r2SCAN predicts that tetragonal CaAgF4 (I4/mcm) has a magnetic moment of 0.00 Bohr magnetons per atom. r2SCAN+rVV10, against HSE06's band edges predicts that a Si substitutional on O in α-PtO2 (P-3m1) has a donor depth below Ec of 1.67 eV, an acceptor transition level relative to the valence band maximum of 1.30 eV, an ionization energy of the deepest defect level, measured from the nearer band edge of 1.30 eV, a defect luminescence band maximum of 1.48 eV and a classical energy barrier to non-radiative capture at the defect of 3.44 eV. r2SCAN gives tetragonal Mn6Ga2C (P4/mmm) a volume per atom of 13.3 Å³/atom. r2SCAN+rVV10 gives cubic HgCd3Te4 (P-43m) a G of 13 GPa and an E-modulus of 37 GPa. r2SCAN predicts that a monoclinic Na3Zn2SbO6(11-1) slab (C2/m) has a surface formation energy of 0.91 J/m^2. HSE06 gives tetragonal BeSnSb2 (I-42d) a computed band gap Eg of 0.56 eV. r2SCAN predicts that a monoclinic Y3AgGa3(20-1) slab (C2/m) has a surface formation energy of 0.97 J/m^2. r2SCAN gives tetragonal MnCo5Ga2 (I4/mmm) a formation energy of -0.14 eV per atom. r2SCAN predicts that orthorhombic Gd2Al3 (Fdd2) has a formation energy of -0.48 eV per atom. r2SCAN+rVV10 predicts that tetragonal Ca2AgGaTe4 (I-42m) has a magnetic moment of 0.00 Bohr magnetons per atom. RPBE gives a tetragonal HfPd4Au4(110) slab (I4/mmm) a surface formation energy of 0.77 J/m^2. r2SCAN+U, scaled to measurement predicts that farringtonite Mg3(PO4)2 (P21/c) has a r2SCAN+U-derived photon energy of Mn(II) emission of 1.96 eV. HSE06 gives monoclinic Ge2SiS6 (C2/c) a computed band gap Eg of 2.80 eV. an optimally tuned hybrid with spin-orbit coupling gives cubic Ag3PO4 a computed band gap Eg of 3.21 eV. r2SCAN gives trigonal Hf15Ti16MnAl16 (P-3m1) (no spin) a formation energy of -0.31 eV per atom. r2SCAN+rVV10 gives monoclinic RbBS3 (P21/c) a crystallographic density Dx of 2.79 g/cm^3, a formation energy with respect to competing phases of -10 meV atom⁻¹ and a cohesive energy of the solid of 4.13 eV per atom. r2SCAN gives the (001) surface of Zr2BN (P4/mmm) a surface formation energy of 1.74 J/m^2. r2SCAN predicts that a tetragonal Ga4Sb3As(110) slab (I-42m) has a surface formation energy of 0.58 J/m^2. r2SCAN gives a neutral O vacancy in Ba2YMoO6 (Fm-3m) a change in total supercell magnetisation on introducing a vacancy of 2 Bohr magnetons. the study of adsorption in HSE06+D4 (starting from r2SCAN+rVV10's structures) gives a TlSe-type TlInTe2(110) slab a CO adsorption energy (HSE06+D4) of -0.25 eV. r2SCAN gives a rhombohedral AlVO3(01-12) slab (R-3) a surface formation energy of 1.50 J/m^2. r2SCAN predicts that a neutral missing Cu atom in orthorhombic Tl2Cu2SnTe4 (Fmm2) has a change in total supercell magnetisation on introducing a vacancy of 0.00 Bohr magnetons. the study of adsorption in HSE06+D4 (starting from r2SCAN's structures) gives a monoclinic Cu2CdSiTe2S2(100) slab (C2) a HSE06+D4 adsorption energy of hydrogen of 1.35 eV. the study of adsorption in HSE06 (starting from r2SCAN's structures) gives a monoclinic Sr2B2O5(001) slab (P21/c) an energy of adsorption of H2O from the Heyd–Scuseria–Ernzerhof (HSE06) functional of -0.59 eV, an energy of adsorption of NH3 from the Heyd–Scuseria–Ernzerhof (HSE06) functional of -0.46 eV and a ΔEad(H2O) − ΔEad(NH3) from hybrid DFT (HSE06) of -0.13 eV.